| formula | space group | functional | bulk modulus B [GPa] |
|---|---|---|---|
| YCaAsS | R3m | HISS | 67 |
| Ta4Mg2Se3S5 | Pm | PBEsol | 88 |
| Bi4ScMg2Ba2 | C2/m | MACE-MPA-0 (machine-learned potential) | 35 |
| Al2Pd4La | I4/mmm | PBEsol | 137 |
| Ga6Ag2Pt7PdLa4 | I-42m | PET-OMat-S (machine-learned potential) | 104 |
| NiNb | P4/nmm | HSE06 | 210 |
| ZrHf5S3 | R3 | PET-MAD-S 1.6 (machine-learned potential) | 125 |
| Co6Ru3In2MgC3 | C2/m | PET-OMat-S (machine-learned potential) | 200 |
| PdRu2Hf3 | P4/mmm | PBEsol | 191 |
| Sn5S6 | C2/m | PBEsol | 24 |
| CaPdZn2Ge | Imm2 | PET-OMAD-S (machine-learned potential) | 79 |
| Zn2CuAg | Imma | HSE06 | 96 |
| Sb2STe2 | P2/m | r²SCAN+D3(BJ) | 29 |
| CoRu5Nb4 | C2/m | PBEsol | 260 |
| Fe2Co3Ga | P-3m1 | PET-OMat-S (machine-learned potential) | 186 |
| CuCo3 | Pmmn | SevenNet-0 (machine-learned potential) | 167 |